Calculated properties

According to r²SCAN, Cr1 Pt2 Sn4 (No. 166) has an imaginary dielectric function ε2 (interband only) at 0.5 eV of 44, an imaginary dielectric function ε2 (interband only) at 0.75 eV of 43, an imaginary dielectric function ε2 (interband only) at 1 eV of 31, an imaginary dielectric function ε2 (interband only) at 1.25 eV of 24, an imaginary dielectric function ε2 (interband only) at 1.5 eV of 18 and an imaginary dielectric function ε2 (interband only) at 2 eV of 19. At the r²SCAN level, Mg2 O1 Sc6 (No. 225) shows an imaginary dielectric function ε2 (interband only) at 3 eV of 9.1 and an imaginary dielectric function ε2 (interband only) at 5 eV of 4.9. At the r²SCAN level, Fe2 Ge2 Sm1 (No. 139) shows an imaginary dielectric function ε2 (interband only) at 0.5 eV of 30, an imaginary dielectric function ε2 (interband only) at 0.75 eV of 27, an imaginary dielectric function ε2 (interband only) at 1 eV of 27, an imaginary dielectric function ε2 (interband only) at 1.25 eV of 26, an imaginary dielectric function ε2 (interband only) at 1.5 eV of 23 and an imaginary dielectric function ε2 (interband only) at 2 eV of 14. According to r²SCAN, Ta1 Zr2 (No. 12) has an imaginary dielectric function ε2 (interband only) at 0.5 eV of 103, an imaginary dielectric function ε2 (interband only) at 0.75 eV of 75, an imaginary dielectric function ε2 (interband only) at 1 eV of 60, an imaginary dielectric function ε2 (interband only) at 1.25 eV of 39, an imaginary dielectric function ε2 (interband only) at 1.5 eV of 31 and an imaginary dielectric function ε2 (interband only) at 2 eV of 19. According to r²SCAN, V2Cr2C3 (C2/m) has an imaginary dielectric function ε2 (interband only) at 3 eV of 16 and an imaginary dielectric function ε2 (interband only) at 5 eV of 11. At the r²SCAN level, Al1 Pd3 Zn2 (No. 65) shows an imaginary dielectric function ε2 (interband only) at 3 eV of 6.2 and an imaginary dielectric function ε2 (interband only) at 5 eV of 7.3. At the r²SCAN level, PuPt3 (Pm-3m) shows an imaginary dielectric function ε2 (interband only) at 0.5 eV of 10, an imaginary dielectric function ε2 (interband only) at 0.75 eV of 5.4, an imaginary dielectric function ε2 (interband only) at 1 eV of 4.5, an imaginary dielectric function ε2 (interband only) at 1.25 eV of 4.9, an imaginary dielectric function ε2 (interband only) at 1.5 eV of 8.2 and an imaginary dielectric function ε2 (interband only) at 2 eV of 27. According to r²SCAN, Co1 Mo1 Ti2 (No. 123) has an imaginary dielectric function ε2 (interband only) at 0.5 eV of 80, an imaginary dielectric function ε2 (interband only) at 0.75 eV of 45, an imaginary dielectric function ε2 (interband only) at 1 eV of 28, an imaginary dielectric function ε2 (interband only) at 1.25 eV of 25, an imaginary dielectric function ε2 (interband only) at 1.5 eV of 25 and an imaginary dielectric function ε2 (interband only) at 2 eV of 29. According to r²SCAN, Cu6 Hf2 Mg1 (No. 191) has an imaginary dielectric function ε2 (interband only) at 0.5 eV of 95, an imaginary dielectric function ε2 (interband only) at 0.75 eV of 75, an imaginary dielectric function ε2 (interband only) at 1 eV of 56, an imaginary dielectric function ε2 (interband only) at 1.25 eV of 33, an imaginary dielectric function ε2 (interband only) at 1.5 eV of 20 and an imaginary dielectric function ε2 (interband only) at 2 eV of 12. At the r²SCAN level, Ir1 Ni2 Sc1 (No. 123) shows an imaginary dielectric function ε2 (interband only) at 3 eV of 21 and an imaginary dielectric function ε2 (interband only) at 5 eV of 8.5. At the r²SCAN level, Al2 Mo1 V5 (No. 139) shows an imaginary dielectric function ε2 (interband only) at 0.5 eV of 16, an imaginary dielectric function ε2 (interband only) at 0.75 eV of 30, an imaginary dielectric function ε2 (interband only) at 1 eV of 48, an imaginary dielectric function ε2 (interband only) at 1.25 eV of 50, an imaginary dielectric function ε2 (interband only) at 1.5 eV of 41 and an imaginary dielectric function ε2 (interband only) at 2 eV of 35. At the r²SCAN level, Co2 Sc1 (No. 194) shows an imaginary dielectric function ε2 (interband only) at 0.5 eV of 65, an imaginary dielectric function ε2 (interband only) at 0.75 eV of 59, an imaginary dielectric function ε2 (interband only) at 1 eV of 45, an imaginary dielectric function ε2 (interband only) at 1.25 eV of 36, an imaginary dielectric function ε2 (interband only) at 1.5 eV of 34 and an imaginary dielectric function ε2 (interband only) at 2 eV of 27. At the r²SCAN level, ScRuPdZn (Pmmm) shows an imaginary dielectric function ε2 (interband only) at 0.5 eV of 18, an imaginary dielectric function ε2 (interband only) at 0.75 eV of 26, an imaginary dielectric function ε2 (interband only) at 1 eV of 26, an imaginary dielectric function ε2 (interband only) at 1.25 eV of 18, an imaginary dielectric function ε2 (interband only) at 1.5 eV of 19 and an imaginary dielectric function ε2 (interband only) at 2 eV of 22. According to r²SCAN, niobium indium carbide MAX phase has an imaginary dielectric function ε2 (interband only) at 3 eV of 20 and an imaginary dielectric function ε2 (interband only) at 5 eV of 15. At the r²SCAN level, S8 Sc6 Y1 (No. 225) shows an imaginary dielectric function ε2 (interband only) at 0.5 eV of 10, an imaginary dielectric function ε2 (interband only) at 0.75 eV of 7.3, an imaginary dielectric function ε2 (interband only) at 1 eV of 2.8, an imaginary dielectric function ε2 (interband only) at 1.25 eV of 2.2, an imaginary dielectric function ε2 (interband only) at 1.5 eV of 1.8 and an imaginary dielectric function ε2 (interband only) at 2 eV of 1.0. At the r²SCAN level, Ga3 Ta2 Zr3 (No. 193) shows an imaginary dielectric function ε2 (interband only) at 3 eV of 13 and an imaginary dielectric function ε2 (interband only) at 5 eV of 9.4.